With rev-vdW-DF2, we obtain for cyclo[CH₂CH₂CH₂CH₂CH₂CH] adsorbed on WSi₂(112), tetragonal polymorph, Si-terminated a shortest C-Si distance (adsorbate C, surface Si) of 1.93 Å and a d_max(C-C) within the adsorbate of 1.54 Å.